Calculated properties

the (011̄1) Na₂Li₂Zn₁₅ surface (R3̄m, No. 166) was studied in r2SCAN meta-GGA, where its surface energy equals 0.86 J/m2.

PtHf₂Se₂ (I4/mmm, No. 139) was studied in r²SCAN+rVV10, where its energy of formation equals -1.14 eV/atom.

Within r2SCAN meta-GGA, YNb₃O₆ (P6̄2m, No. 189) is found to have an energy of formation of -2.99 eV/atom.

TiCo₂Be (Fm3̄m, No. 225) was studied in r2SCAN meta-GGA, where its density equals 6.82 g/cm³, its energy above competing phases equals -43 meV/atom, its cohesive energy equals 4.83 eV/atom and its states at Fermi level equals 0.08 per eV per atom.

Within r²SCAN+rVV10, stannous chloride (P3̄m1, No. 164) is found to have a net moment of 0.00 μB/atom.

Within DD-RSH-CAM with spin-orbit coupling, Zn₂HfSnN₄ (Pc, No. 7) is found to have a theoretical band gap of 3.06 eV.

wurtzite indium nitride (P6₃mc, No. 186) was studied in r2SCAN meta-GGA, where its energy of formation equals -0.10 eV/atom. Experimentally, it has a formation enthalpy of -4.8 kcal/mol (298 K).

Within r2SCAN meta-GGA, Mg2OSe (Pmmn) is found to have a shear modulus of 55 GPa and a Young's modulus of 138 GPa.

FeAlN₂ (P4̄m2, No. 115) was studied in r2SCAN meta-GGA, where its shear modulus equals 90 GPa and its Young's modulus equals 233 GPa.

Within r²SCAN+D4, the (011̄3) LiZrTe₂ surface (P3̄m1, No. 164) is found to have a surface energy of 0.50 J/m2.

CaRe₄B₄ (P4₂/n, No. 86) was studied in DFT (PBEsol), where its net moment equals 0.00 μB/atom.

Li₂FeCoAs₂ (P4̄m2, No. 115) was studied in r2SCAN meta-GGA, where its net moment equals 0.00 μB/atom.